DFT results

Sc$_{2}$AsPO$_{6}$ (space group R3m) | DSH | calculated energy band gap: 6.5 eV
SnMgCuAgTe$_{4}$ (space group I$\bar{4}$), -1% uniaxial deformation along [001] | GW (G0W0@HSE06) | calculated energy band gap: 0.9 eV